Calculated properties

Calculations on randomly placed Ni vacancies in Ni3Al [Pm-3m] (5.8 per 100 lattice sites, or 8% of the Ni sites, begun with parallel moments, atoms at rest, averaged over directions) with LDA + Kubo-Greenwood on PBEsol geometries (remark: spin-orbit coupling, which is left out, would probably raise it; any ferromagnetism of this host is weak, and may not be real) yield a single-spin-channel residual resistivity ρ_0 (spin parallel to the initial magnetisation) of 73 μΩ·cm and a single-spin-channel residual resistivity ρ_0 (spin antiparallel to the initial magnetisation) of 79 μΩ·cm.